- CoRhRu2 [P2/m]: SevenNet-l3i5 (machine-learned potential) shear modulus (Hill average) 82.33 GPa, Young's modulus (Hill average) 221.9 GPa, Poisson's ratio (Hill average) 0.348, longitudinal speed of sound in a polycrystal 5.568 km/s, transverse speed of sound in a polycrystal 2.691 km/s, elastic Debye temperature 380.2 K
- Al3N2P [P3m1]: HISS shear modulus (Hill average) 90.11 GPa, Young's modulus (Hill average) 226.4 GPa, elastic constant C11 282.8 GPa, elastic constant C12 83.67 GPa, elastic constant C13 85.78 GPa, elastic constant C33 318.7 GPa
- CdCaCs2Sb2 [P-4m2]: PET-OMAD-S (machine-learned potential) shear modulus (Hill average) 9.85 GPa, Young's modulus (Hill average) 25.06 GPa, elastic constant C11 36.40 GPa, elastic constant C12 9.01 GPa, elastic constant C13 12.31 GPa, elastic constant C33 26.12 GPa
- Hg3Cd3S5Se [P3m1]: GGA-PBEsol shear modulus (Hill average) 15.84 GPa, Young's modulus (Hill average) 43.60 GPa, elastic constant C11 80.74 GPa, elastic constant C12 50.90 GPa, elastic constant C13 43.24 GPa, elastic constant C33 91.41 GPa
- Cd5SSe4 [I-4m2]: Stillinger-Weber (force field) shear modulus (Hill average) 33.00 GPa, Young's modulus (Hill average) 82.48 GPa, elastic constant C11 101.5 GPa, elastic constant C12 26.37 GPa, elastic constant C13 36.93 GPa, elastic constant C33 91.12 GPa
- SnY2Se4 [C2/m]: MACE-MPA-0 (machine-learned potential) shear modulus (Hill average) 18.67 GPa, Young's modulus (Hill average) 48.77 GPa, Poisson's ratio (Hill average) 0.306, longitudinal speed of sound in a polycrystal 3.723 km/s, transverse speed of sound in a polycrystal 1.968 km/s, elastic Debye temperature 210.5 K
- Al2Ga3P3As2 [R3m]: PET-OMAD-S (machine-learned potential) shear modulus (Hill average) 41.23 GPa, Young's modulus (Hill average) 104.3 GPa, elastic constant C11 137.3 GPa, elastic constant C12 47.38 GPa, elastic constant C13 38.03 GPa, elastic constant C33 146.2 GPa
- VCo3Ga4 [P4/mmm]: MACE-MPA-0 (machine-learned potential) shear modulus (Hill average) 71.09 GPa, Young's modulus (Hill average) 185.6 GPa, elastic constant C11 228.4 GPa, elastic constant C12 116.2 GPa, elastic constant C13 133.2 GPa, elastic constant C33 208.9 GPa
- Ta2BaF6 [P-31m]: GGA-PBEsol shear modulus (Hill average) 42.04 GPa, Young's modulus (Hill average) 110.2 GPa, elastic constant C11 172.1 GPa, elastic constant C12 79.05 GPa, elastic constant C13 60.65 GPa
- SnPbY2O6 [R-3]: PET-MAD-S 1.6 (machine-learned potential) shear modulus (Hill average) 51.12 GPa, Young's modulus (Hill average) 133.7 GPa, elastic constant C11 221.6 GPa, elastic constant C12 108.3 GPa, elastic constant C13 55.44 GPa, elastic constant C33 178.4 GPa
- Ti3Mo2 [R-3m]: EAM (force field) shear modulus (Hill average) 67.55 GPa, Young's modulus (Hill average) 175.4 GPa, elastic constant C11 257.3 GPa, elastic constant C12 103.4 GPa, elastic constant C13 78.73 GPa, elastic constant C33 268.0 GPa
- Ga4C2SSe [I-4]: PET-OMAD-S (machine-learned potential) shear modulus (Hill average) 63.67 GPa, Young's modulus (Hill average) 157.9 GPa, elastic constant C11 162.7 GPa, elastic constant C12 66.21 GPa, elastic constant C13 73.90 GPa, elastic constant C33 159.3 GPa